DFT results

| Crystal | Space group | System | Theory | Result |
|---|---|---|---|---|
| VNiP | Pnma, #62 | - | r2SCAN | theoretical E_gap 0.0 eV |
| Ba3SrIrPt3 | P6_3/mmc, #194 | ion: Pt, by: vacancy, directions: 1 | a learned potential (on structures that it relaxed and DFT didn't) | Pt vacancy migration barrier from a machine-learned potential 0.43 eV |